Compound & Symmetry & System & Method & Result & experiment \\
\hline
MoAl3 & I4/mmm & +1.6% uniaxial strain along [110], other dimensions held & SevenNet-l3i5 (machine-learned potential) & energy relative to the unstrained cell 2.407 meV/atom; uniaxial stress, positive in tension 3.066 GPa & - \\
MgHfO$_3$ (magnesium hafnate) & P4mm, No. 99 & - & PBE+U & mean electron mass 0.40 electron masses & - \\
Ca$_2$CdZnO$_4$ & Pmm2, No. 25 & - & MACE-MPA-0 (machine-learned potential) & volume 13 Å³ per atom & - \\
GaAs (gallium monoarsenide) & - & - & WC & energy of formation -0.3 eV per atom & formation enthalpy = -17 kcal/mol, or -0.369 eV/atom (298 K) \\